Crystal	Space group	Case	Functional	Remark	Result
monoclinic HfO2	No. 14	yttrium substituting for hafnium neighboring titanium substituting for hafnium (YHf–TiHf), net charge -1 e	r2SCAN meta-GGA	such values missed their lab check	O 1s binding energy shift relative to defect-free bulk in the initial-state approximation (single atom 0.7 Å from the defect centre) 0.10 eV; O 1s binding energy shift relative to defect-free bulk in the initial-state approximation (single atom 2.3 Å from the defect centre) 0.02 eV; O 1s binding energy shift relative to defect-free bulk in the initial-state approximation (single atom 2.4 Å from the defect centre) 0.09 eV; O 1s binding energy shift relative to defect-free bulk in the initial-state approximation (single atom 2.5 Å from the defect centre) -0.38 eV; initial-state O 1s core-level shift (CLS, binding-energy scale) from the perfect lattice for one atom in the shell 3.0 Å from the defect center, ranked 3rd of the shell's 3 site classes by decreasing value -0.58 eV; initial-state O 1s core-level binding energy shift relative to the pristine crystal for an atom 3.0 Å from the defect center (2nd highest value among 3 inequivalent site types at that distance) -0.44 eV
alpha-Al2O3	R-3c	La on Al's site next to Zn on Al's site, charge -1	r2SCAN meta-GGA	such values missed their lab check	initial-state O 1s core-level binding-energy shift relative to the perfect crystal (single atom 3.0 Å from the defect center, lower value of the 2 inequivalent sites at that distance) -1.25 eV; initial-state chemical shift of the oxygen 1s binding energy, referenced to the perfect lattice, for the atom with the higher value of 2 distinct kinds lying 3.0 Å from the centre of the defect -0.90 eV; initial-state O 1s core-level binding-energy shift relative to the perfect crystal (single atom 3.4 Å from the defect center, lower value of the 2 inequivalent sites at that distance) -0.70 eV; initial-state chemical shift of the oxygen 1s binding energy, referenced to the perfect lattice, for the atom with the higher value of 2 distinct kinds lying 3.4 Å from the centre of the defect -0.54 eV; O 1s binding energy shift relative to defect-free bulk in the initial-state approximation (single atom 3.6 Å from the defect centre) -0.77 eV; O 1s binding energy shift relative to defect-free bulk in the initial-state approximation (single atom 4.0 Å from the defect centre) -0.74 eV